Compound	Space group	System	Theory	Remark	Surface formation energy [J m⁻²]
orthorhombic WCs2O4	Pnma	(102) surface	r²SCAN+rVV10	-	0.32
orthorhombic Lu3GeSe2	Immm	(010) surface	r²SCAN+rVV10	-	0.92
trigonal Ni15MoSi24	P3m1	(10-11) surface, spin polarisation off	r²SCAN	-	1.66
Ag2BeSiTe4	I-4	(101) surface, another cut	r²SCAN+rVV10	-	0.47
Zr2IrAl3	R-3m	(11-20) surface	r²SCAN	-	2.03
tetragonal Y2Ge2O7	-	(101) surface	r²SCAN	perhaps lowered by a distortion	1.22
tetragonal IrCuBa2O6	I4/m	(101) surface	r²SCAN	may be polar	0.84
monoclinic C2SO4F4	P21/c	(21-2) surface	r²SCAN+rVV10	-	0.12